Q: What does r2SCAN give for an O atom (bonded to 3 In and 1 Zn; 3.98 Å from the defect) at interstitial H (charge +1; as a hydroxyl; nearest metals In at 2.6 Å, In at 2.7 Å, Ga at 3.0 Å, Ga at 3.0 Å and Zn at 3.4 Å) in non-crystalline InGaZnO₄ (remark: such values missed their lab check; a learned potential made the glass)?
A: The nuclear quadrupole coupling constant C_Q of ¹⁷O is -2.28 MHz and the asymmetry parameter η of the electric field gradient tensor is 0.46.